| crystal | system | functional | remark | result |
|---|---|---|---|---|
| vitreous HfAl₂O₅ | one triplet O2 molecule, diffusion bottleneck in a single cell, its center 1.74 Å from the closest atom of the guest-free glass, closest contact d(O–Al) = 1.92 Å | rev-vdW-DF2 on r2SCAN+rVV10 geometries | not checked against measurements; a learned potential made the glass; bonds of the glass change; the search can miss sites where the gas takes an electron or reacts; for the intact gas, which may also react with the glass; what the saddle joins is unconfirmed; the gas is partly an ion, which semilocal DFT favours; some of the gas's spin passes to the glass; one of the path's saddles is unconfirmed, so the barrier may be too low; a lower path may be missing; the top is approximate, as no saddle converged | percolation barrier for permeation through the glass, measured from the free gas 4.19 eV; activation energy for diffusion, from the most stable site to the top of the easiest path through the glass 3.93 eV |
| amorphous Y2O3 | one H2 molecule | PBE0-D3(BJ) on r2SCAN+rVV10 geometries | not checked against measurements; a learned potential made the glass; for the intact gas, which may also react with the glass; in some cells counted from a lower form of the glass, or a lower path may be missing | median of ETS − E_gas for permeation over 5 cells (TS: highest point of the easiest path through the glass, gas: free-gas reference state) 1.35 eV; median Ea for diffusion (highest transition state on the easiest route through the glass vs. the most stable site, n = 5 cells) 1.47 eV |
| vitreous GeSe₂ | one triplet O2 molecule, at one cell's bottleneck, in a ring of 10 Ge and 10 Se atoms, centred 2.5 Å from the nearest atom of the undisturbed glass, closest contact O to Se 2.89 Å | r2SCAN on r2SCAN+rVV10 geometries | not checked against measurements; a learned potential made the glass; the search can miss sites where the gas takes an electron or reacts; the top is approximate, as no saddle converged | percolation barrier for permeation through the glass, measured from the free gas 0.44 eV; activation energy for diffusion, from the most stable site to the top of the easiest path through the glass 0.49 eV |
| vitreous La₂Si₂O₇ | one Ne atom, at one cell's bottleneck, in a ring of 2 La, 3 Si and 5 O atoms, centred 0.88 Å from the nearest atom of the undisturbed glass, closest contact Ne to Si 2.48 Å | r2SCAN+rVV10 | not checked against measurements; a learned potential made the glass; bonds of the glass change | percolation barrier for permeation through the glass, measured from the free gas 1.34 eV; activation energy for diffusion, from the most stable site to the top of the easiest path through the glass 1.46 eV; zero-point energy correction to the permeation barrier 0.03 eV |
| vitreous Sc₂O₃ | one N2 molecule, at one cell's bottleneck, in a ring of 4 Sc and 4 O atoms, centred 0.56 Å from the nearest atom of the undisturbed glass, closest contact N to Sc 2.19 Å | r2SCAN+rVV10 | not checked against measurements; a learned potential made the glass; bonds of the glass change; for the intact gas, which may also react with the glass; a lower path may be missing | percolation barrier for permeation through the glass, measured from the free gas 4.13 eV; activation energy for diffusion, from the most stable site to the top of the easiest path through the glass 2.28 eV; zero-point energy correction to the permeation barrier 0.07 eV |